First-principles data

Crystal  Case  Functional  Remark  Outward kinetic energy left to the WCl once it has escaped (estimated after a recoil of 12.68 eV) [eV]  Outward kinetic energy left to the WCl once it has escaped (estimated after a recoil of 13.38 eV) [eV]  Outward kinetic energy left to the WCl once it has escaped (estimated after a recoil of 14.81 eV) [eV]
clean W(110) surface after addition of 7.1 Cl/nm²  recoil ejection of WCl from the surface, outward-normal kick to the whole WCl group incl. shared ligands, 10 W-W, 1 W-Cl and 2 Cl-W bonds to the surface, W 1.93 Å below the highest atom, 0.85 nm² cell, 0 K  r²SCAN molecular dynamics  not checked against measurements  0.12  0.78  2.27